First-principles data

Q: What does DFT-r2SCAN give for an interstitial O2 molecule in amorphous InGaZnO4 (charge -2, as a peroxide ion, with O bonded to Zn at 2.00 Å, Ga at 2.01 Å, and O bonded to Ga at 2.12 Å, In at 2.33 Å, In at 2.38 Å) (remark: a learned potential made the glass)?
A: The length of the O-O bond is 1.469 Å, the highest harmonic vibrational frequency of the defect atoms (host fixed) is 894 1/cm and the mean QTAIM charge of those O atoms is -0.72 e.

Task: estimate the DFT-r2SCAN result for an interstitial O2 molecule in amorphous In-Ga-Zn oxide (In:Ga:Zn = 1:3:2) (charge -2, as a peroxide ion, with O bonded to Ga at 1.97 Å, Zn at 1.99 Å, and O bonded to Ga at 1.90 Å, Ga at 2.20 Å) (remark: a learned potential made the glass).
Answer: length of the O-O bond 1.457 Å, highest harmonic vibrational frequency of the defect atoms (host fixed) 939 1/cm and mean QTAIM charge of those O atoms -0.71 e

Q: What does DFT-r2SCAN give for an interstitial O2 molecule in 1:2:1 amorphous In-Ga-Zn oxide (ratio In:Ga:Zn) (charge -1, as a superoxide ion, with O bonded to Ga at 1.97 Å, Ga at 2.21 Å, and O bonded to Zn at 2.31 Å) (remark: a learned potential made the glass)?
A: The length of the O-O bond is 1.334 Å, the highest harmonic vibrational frequency of the defect atoms (host fixed) is 1124 1/cm and the mean QTAIM charge of those O atoms is -0.42 e.

Q: What does DFT-r2SCAN give for an interstitial O2 molecule in amorphous Ga-Zn oxide (Ga:Zn = 2:1) (charge 0, as a triplet O2 molecule, with O bonded to Zn at 2.34 Å, Zn at 2.48 Å, and O bonded to Zn at 2.37 Å) (remark: a learned potential made the glass)?
A: The length of the O-O bond is 1.226 Å, the highest harmonic vibrational frequency of the defect atoms (host fixed) is 1413 1/cm and the mean QTAIM charge of those O atoms is -0.11 e.

Task: estimate the DFT-r2SCAN result for the molecular O2 interstitial defect in amorphous InGaO (In/Ga = 2/1) (charge -1, as a superoxide ion, with O bonded to In at 2.36 Å, In at 2.37 Å, and O bonded to In at 2.26 Å, In at 2.38 Å) (remark: a learned potential made the glass).
Answer: length of the O-O bond 1.315 Å, highest harmonic vibrational frequency of the defect atoms (host fixed) 1184 1/cm and mean QTAIM charge of those O atoms -0.41 e

Q: What does DFT-r2SCAN give for the +2 charge state of the peroxide created when holes self-trap in amorphous 2:1:2 In-Ga-Zn oxide (charge +2, as a peroxide ion, with O bonded to Zn at 1.98 Å, In at 2.30 Å, and O bonded to Ga at 1.96 Å, In at 2.15 Å) (remark: a learned potential made the glass)?
A: The length of the O-O bond is 1.495 Å, the highest harmonic vibrational frequency of the defect atoms (host fixed) is 850 1/cm and the mean QTAIM charge of those O atoms is -0.70 e.

Task: estimate the DFT-r2SCAN result for interstitial O in amorphous Ga-Zn oxide (Ga:Zn = 1:1) (charge 0, as a peroxide ion, with O bonded to Zn at 2.02 Å, Ga at 2.04 Å, Zn at 2.25 Å, and O bonded to Zn at 1.99 Å, Zn at 2.02 Å) (remark: a learned potential made the glass).
Answer: length of the O-O bond 1.495 Å, highest harmonic vibrational frequency of the defect atoms (host fixed) 846 1/cm and mean QTAIM charge of those O atoms -0.72 e

Task: estimate the DFT-r2SCAN result for an interstitial O2 molecule in amorphous In-Ga-Zn oxide (In:Ga:Zn = 10:1:1) (charge -2, as a peroxide ion, with O bonded to In at 2.20 Å, In at 2.23 Å, In at 2.63 Å, and O bonded to Zn at 1.99 Å, In at 2.33 Å) (remark: a learned potential made the glass).
Answer: length of the O-O bond 1.464 Å, highest harmonic vibrational frequency of the defect atoms (host fixed) 883 1/cm and mean QTAIM charge of those O atoms -0.70 e